ordered BaTe0.5Se0.25S0.25 (space group P2/m), positive charge carriers (holes) by r2SCAN with spin–orbit coupling -> maximum PF/τ at 300 K 5.0 ×10¹⁰ W/(m K² s), maximum PF/τ at 600 K 17 ×10¹⁰ W/(m K² s), maximum PF/τ at 900 K 28 ×10¹⁰ W/(m K² s)